DFT results

1. Ba3Ca3As2P4 [P-62m], neutral O interstitial, 36-atom cell, from the pure elements: r2SCAN+D3(BJ) (remark: doubtful: it includes the strain energy of another functional's geometry) energy of formation -3.61 eV
2. La5In2As [I4/mcm], neutral lanthanum monovacancy (14-fold site), 32-atom supercell: PBEsol DOS within ~0.4 eV of EF 0.926 states/eV per atom
3. CuIn5 [I4/mcm], iron substituting for copper, 1 out of 4: rMS-RPBEl spin polarization near EF -11.06 %, total spin moment ms of the cell 1.614 μ_B, maximum site-projected spin moment 2.156 μ_B
4. LaY14Zr [P4/mmm], neutral Zr interstitial, 32-atom cell: HSE06 DOS within ~0.4 eV of EF 1.176 states/eV per atom
5. GeBrAt [P3m1], neutral astatine monovacancy, 27-atom supercell: r2SCAN+rVV10 (remark: doubtful: the moment doesn't fit the electron count, so bands are partly filled on this k-mesh) computed largest energy gap near the Fermi level 1.136 eV, computed energy gap between occupied and unoccupied states 0.000 eV
6. Ti4C2GeSn [P-6m2]: r²SCAN heat of formation -0.88 eV per atom
7. CrRuFeGe [R3m], neutral Ru-on-Cr antisite, 32-atom cell: PBEsol (remark: doubtful: the moment doesn't fit the electron count, so bands are partly filled on this k-mesh) total spin moment ms of the cell 1.4 μ_B, maximum site-projected spin moment 2.017 μ_B
8. TiNb2N3(11-20) surface [P-6m2], 5.8 Å thick film: HSE06 computed E_gap 0.00 eV
9. UNi4Zn [F-43m], neutral uranium monovacancy, 24-atom supercell, referenced to the pure elements: r²SCAN energy of formation 2.30 eV
10. CrFeCoGa(110) surface [F-43m], 4.0 Å thick film: r²SCAN (remark: doubtful: it includes the strain energy of another functional's geometry) surface formation energy 2.24 J m⁻²
11. CaAg8Zn4 [C2/m]: r2SCAN+D3(BJ) DOS within ~0.4 eV of EF 0.324 states/eV per atom
12. In2GaAlTe4 [I-42m], (100) surface, 12.4 Å film: HSE06 computed E_gap 0.61 eV
13. ScIn2AlN4(100) surface [I-4], 9.6 Å thick film: HSE06 ionization energy 5.75 eV
14. In2VO5(010) surface [Cmcm], 10.7 Å thick film: MACE-MPA-0 (machine-learned potential) surface formation energy 0.80 J m⁻²
15. ZrSSe [P2/m], 2D sheet, 4-layer: r2SCAN+D3(BJ) ionization energy 6.20 eV
16. CaSnO3 [R-3], Pd substituting for Ca, 1 in 6: r²SCAN total spin moment ms of the cell 2 μ_B, maximum site-projected spin moment 1.353 μ_B
17. Bi2O2Se(100) surface [C2/c], 8.3 Å thick film: BEEF-vdW ionization energy 4.79 eV [measured: Bi2O2Se (I4/mmm): ionisation energy 5.1 eV (n-type, valence band level)]
18. Rb2PoBr6(111) surface [Fm-3m], 6.2 Å thick film: HSE06 computed lowest direct band-gap energy E_dir 3.827 eV
19. HfIrCoIn(110) surface [F-43m], 6.7 Å thick film: PBEsol E_vac − EF 4.46 eV
20. VFeSb [P63/mmc]: HISS computed E_gap 0.00 eV
21. LaFeF6 [Fm-3m]: EV93 maximum site-projected spin moment 4.228 μ_B
22. ZrTaCoSi2 [I-4m2], Fe substituting for Co, 1 in 5: PBEsol+DMFT largest long-lived d-shell local moment in the paramagnetic state 1.349 μ_B, largest instantaneous d-electron local moment 2.106 μ_B
23. MgHg7S2Te6 [Pm]: PBEsol average nearest-neighbor distance around Mg (CN = 4) 2.590 angstrom, average nearest-neighbor distance around Hg (CN = 4) 2.809 angstrom
24. ScW5 [C2/m]: PBEsol heat of formation 0.10 eV per atom
25. NaMnSi2O6 pyroxene(001) surface, 10.4 Å thick film: r2SCAN+rVV10 E_vac − EF 6.47 eV
26. Tl2LiMnH6 [P-3m1]: PBEsol DOS within ~0.4 eV of EF 0.235 states/eV per atom, spin polarization near EF -97.37 %, arithmetic mean of the Voigt and Reuss shear moduli 9.45 GPa, Young's modulus (Voigt–Reuss–Hill average) 24.64 GPa, elastic tensor component C11 33.27 GPa, elastic tensor component C12 9.87 GPa
27. NaCr5Se8 [C2/m]: PBEsol+DMFT largest long-lived d-shell local moment in the paramagnetic state 3.215 μ_B, largest instantaneous d-electron local moment 3.422 μ_B
28. TaNiSi(10-10) surface [P-62m], 21.2 Å thick film: BEEF-vdW DOS within ~0.2 eV of EF 0.766 states/eV per atom
29. La3SnSb2(010) surface [Immm], 9.7 Å thick film: r2SCAN+SOC E_vac − EF 3.99 eV
30. ScAlN2 [P4mm], neutral aluminum-on-scandium antisite defect (site 1 of 3), 48-atom supercell: HSE06 computed largest energy gap near the Fermi level 1.380 eV, computed energy gap between occupied and unoccupied states 1.380 eV
31. Sc2AsTe [P63/mmc], neutral Sc vacancy, 32-atom cell, from the pure elements: PET-MAD-S 1.6 (machine-learned potential) energy of formation 2.24 eV
32. CdZn4O5(100) surface [I-4], 11.0 Å thick film: HSE06 ionization energy 6.77 eV